Calculated properties

* ZrO$_{2}$/SiO$_{2}$/Si(001), Zr atom (bonded to 1 H at 1.83 Å and 4 O at 1.97 to 2.18 Å; bonded to the added H; 1.1 Å into the amorphous SiO2 from the SiO2/ZrO2 interface nearest the channel's upper face) at interstitial H (charge -1; 2.7 Å into the amorphous SiO2 from the SiO2/ZrO2 interface nearest the channel's upper face) in a stack: HSE06 ΔSCF (remark: atoms' shifts narrowly missed their lab check; one small model of the interface; a final state kept from drawing electrons into an empty level; includes this model's interface dipole) Zr 3d binding energy shift relative to the average inside the defect-free amorphous ZrO$_{2}$ -0.33 eV
* monoclinic HfO2 (space group P21/c), Ta on Hf's site next to Zr on Hf's site, charge +1, atom: Zr with 7 O at 2.03 to 2.33 Å, part of the defect: PBEsol ΔSCF on r²SCAN geometries (remark: such values missed their lab check, which had only other elements) Zr 3d core-level binding energy shift relative to substitutional Zr on the Hf site in charge state 0 0.18 eV
* m-ZrO$_{2}$, $\mathrm{Ag_{Zr}}$, charge -3, atom: Zr with 7 O at 1.93 to 2.33 Å, 3.9 Å from the defect: PBEsol ΔSCF on r²SCAN geometries (remark: such values missed their lab check, which had only other elements) binding-energy shift of the Zr 3d photoemission peak from its position in the defect-free material -0.86 eV
* a-ZrO$_{2}$/a-Al$_{2}$O$_{3}$ stack, Zr atom (bonded to 6 O at 2.04 to 2.24 Å; 3.6 Å from the defect's centre; 3.6 Å into the amorphous ZrO2 from the interface) at an O vacancy (charge 0; 4.2 Å into the amorphous ZrO2 from the interface) in a stack: HSE06 ΔSCF (remark: atoms' shifts narrowly missed their lab check; one small model of the interface; includes a wider rearrangement of the stack) defect-induced shift in the Zr 3d binding energy of the same atom -0.67 eV
* a-ZrO$_{2}$/a-SiO$_{2}$ stack, Zr atom (bonded to 6 O at 1.95 to 2.46 Å and 1 H at 1.98 Å; bonded to the added H; 1.4 Å into the amorphous ZrO2 from the interface) at interstitial H (charge -1; 3.1 Å into the amorphous ZrO2 from the interface) in a stack: HSE06 ΔSCF (remark: atoms' shifts narrowly missed their lab check; one small model of the interface) Zr 3d binding energy shift relative to the average inside the defect-free amorphous ZrO$_{2}$ -0.35 eV